Simulation summary

crystal, system, functional, remark, length of the shortest Sn–S bond at the 5-coordinated Sn site [Å], distance from 5-coordinate Sn to its farthest S neighbor [Å]
monolayer SnS in the SnS-type structure, "at -2% strain along the armchair axis with the other axis held, uniform polarization reversal at fixed lattice, at the transition state", r2SCAN+rVV10, not checked against measurements, 2.55, 3.16